Calculations on CH3 adsorbed on Rh(111) with a precoverage of 3.0 PF3 nm⁻² (surface cell area 1.01 nm²) with rev-vdW-DF2 yield a shortest interfacial C–Rh bond, adsorbate C to surface Rh of 2.22 Å and a longest C-H bond length in the adsorbate of 1.13 Å.